DFT results

With r²SCAN, we obtain for the Al2LiPS2(010) surface (No. 36) a γ_surf of 0.27 J m-2. Calculations on BeB2 (P63mc) with r²SCAN yield a shear modulus of 152 GPa and a Young's modulus E of 352 GPa. In experiments on BeB2 (P6/mmm), the shear modulus is 154 GPa (ceramic, contains a small amount of Be2B, sample density 2.25 g/cm3). With Boltzmann equation in PET-OMat, on a structure that the potential relaxed and DFT didn't, we obtain for HfNiGe2O7 (No. 1) (temperature: 300) a coherence fraction κ_C/κ_L at 300 K (MLIP, BTE) of 5.51 %, a 4ph share of the total scattering rate of heat-carrying phonons at 300 K (phonon BTE with an ML potential) of 6.4 %, a κ-weighted median phonon MFP (MLIP, BTE, 300 K) of 35.0 nm, a lattice thermal conductivity κ_a at 300 K (Boltzmann transport, ML potential) of 4.39 W/(m K), a κ_ph,b (300 K, MLIP + BTE) of 6.16 W/(m K) and a c-axis lattice thermal conductivity at 300 K from the Boltzmann transport equation with a machine-learned potential of 4.50 W/(m K). With r²SCANh, we obtain for BaTa2O6 (barium tantalum oxide) (No. 12) a cell volume per atom of 15.6 Å^3/atom. With r²SCAN+U, at 300 K with vibrations, we obtain for BeFeSiO4 (R-3) a r2SCAN+U volume at 300 K including vibrational effects of 10.66 Å^3/atom. With r²SCAN, we obtain for BeAl2C2 (beryllium aluminum carbide) (No. 194) a cell volume per atom of 10.1 Å^3/atom. Calculations on MnCoSn intermetallic (No. 63) with r²SCAN yield a maximum local magnetic moment of 3.67 Bohr magnetons, a saturation magnetic polarisation J_s of 0.00 T, a spin polarization ratio at the Fermi energy (absolute value) of 0.00 % and a magnetic energy difference ΔE = E_other − E_FM (lowest-energy other order) of -8 meV per magnetic atom. Experiment gives MnCoSn (Ni2In type, P63/mmc) a saturation moment per atom of 0.7 μB. Calculations on the (100) surface of Ta5AlSb2 (tantalum aluminum antimonide) (No. 140) with PBEsol yield a γ_surf of 1.85 J m-2. Calculations on Nb2H3 (niobium hydride) (No. 43) (spin-orbit: if heavy) with r²SCAN with the coupling to phonons yield a γ (r2SCAN, with SOC correction if any) of 8.93 mJ/(mol K²). With optB86b-vdW, we obtain for Li2H (R-3m) a density of 0.71 g/cm³, an energy above the lowest-energy combination of other phases of 47 meV/atom and an electronic DOS g(E_F) of 0.19 per eV per atom. With r²SCAN+rVV10, we obtain for As2S3 (No. 161) a density of 3.17 g/cm³, an energy above the lowest-energy combination of other phases of 23 meV/atom and a cohesive energy of 3.22 eV per atom. Experimentally, As2S3 (orpiment, P21/c) has a density of 3.5 g/cm³ (specific gravity). Experimentally, As2S3 (phase not stated) has a cohesive energy of 3.32 eV per atom (heats of formation). Calculations on Sc3WMo2C6 (Cm) with r²SCAN yield a density of 7.28 g/cm³, a cohesive energy of 6.89 eV per atom and an electronic DOS g(E_F) of 0.403 per eV per atom. With r²SCAN, we obtain for the (30-32) surface of YZr2B6 (P6/mmm) a work function Φ of 3.44 eV. Calculations on Bi4NiNb6Te10 (bismuth nickel niobium telluride) (No. 217) with r²SCAN+rVV10 yield a cell volume per atom of 23.7 Å^3/atom. With r²SCAN, we obtain for CeInNSe2 (R-3m) a density of 6.26 g/cm³, an energy above the lowest-energy combination of other phases of 32 meV/atom and a cohesive energy of 4.52 eV per atom. With PBEsol, we obtain for Rh5Si3 (Pbam) a cell volume per atom of 13.0 Å^3/atom. With perturbation theory (r²SCAN), we obtain for NbSe2I2 (C2/m) (temperature: 600, bands: hse06, carriers: electrons, doping: 19) an ion-clamped dielectric constant passed to AMSET of 6.8. With r²SCAN, we obtain for SmTm9Bi2Pt2Sn7Ge2SiO42 (C2/m) a shear modulus of 106 GPa and a Young's modulus E of 271 GPa. With r²SCAN, we obtain for the YLiGe2Se4(001) surface (No. 8) a γ_surf of 0.44 J m-2. Calculations on Si3H4 (No. 11) with HSE06 yield a calculated bandgap energy of 3.17 eV. With r²SCAN, we obtain for NiZnGe (nickel zinc germanide) (No. 216) a shear modulus of 37 GPa and a Young's modulus E of 101 GPa. With r²SCAN, we obtain for CdZn2Sb3 (cadmium zinc antimonide) (No. 14) a shear modulus of 26 GPa and a Young's modulus E of 67 GPa. With r²SCAN+rVV10, we obtain for Cs3In13As10 (cesium indium arsenide) (No. 160) a bulk modulus B_0 of 46 GPa. With r²SCAN+U, we obtain for Sr5Cu2O8 (I4/mmm) a net magnetization of 0.00 μ_B/atom. Calculations on Li2InGeO3N (Pmn21) with HSE06 yield a calculated minimum direct band gap of 2.78 eV, a density of 4.72 g/cm³ and an energy above the lowest-energy combination of other phases of 93 meV/atom. With r²SCAN+U, we obtain for CuNi3O4 (copper nickel oxide) (No. 139) a cell volume per atom of 9.2 Å^3/atom. With r²SCAN, we obtain for Pd2P2O7 (No. 15) an E_form of -1.64 eV per atom. Calculations on AlSi2ON3 (No. 11) (temperature: 300, grain: 20, mass of: Al, mass: 9.0) with Boltzmann equation in r²SCAN, with Al's mass set to 9 yield an average lattice thermal conductivity at 300 K (BTE, r2SCAN) with the atomic mass of one element changed of 148.28 W/(m K), a largest eigenvalue of κ_lat (r2SCAN, phonon BTE, T = 300 K, one element's mass altered) of 252.79 W/(m K), a smallest principal component of the lattice thermal conductivity tensor at 300 K from the Boltzmann transport equation with r²SCAN and a modified mass for one element of 92.49 W/(m K), a lattice thermal conductivity anisotropy κ_max/κ_min at 300 K with one element's mass changed (BTE, r2SCAN) of 2.73, an isotopically pure average lattice thermal conductivity at 300 K (r2SCAN, BTE, one element's mass changed) of 152.59 W/(m K) and a mean relative phonon linewidth at 300 K (BTE, r2SCAN, one element's mass changed) of 0.20 %. Calculations on the (112) surface of PdZn3 intermetallic (No. 139) with r²SCAN yield a γ_surf of 1.14 J m-2. Calculations on Ca2PdV2O8 (P-1) with the Bethe-Salpeter equation (on r²SCAN's bands) yield a BSE binding energy of the lowest singlet exciton of 1.493 eV, an energy offset ΔE of the lowest optically bright exciton from the lowest singlet state of 986 meV, an offset above S_1 of the lowest singlet exciton that is not optically dark of 986 meV, a total oscillator strength per unit volume of the lowest-energy bright exciton of 0.30 per nm³, an oscillator strength of the first bright exciton along its strongest polarization direction of 0.9 per nm³ and an energy of the lowest singlet exciton relative to the lowest triplet of 406.3 meV. With r²SCAN, we obtain for Co2V3PN (No. 156) (remark: the magnetic order is undecided) a net magnetization of 0.55 μ_B/atom. Calculations on V2CP MAX phase (P63/mmc) with PBEsol yield a calculated bandgap energy of 0.00 eV.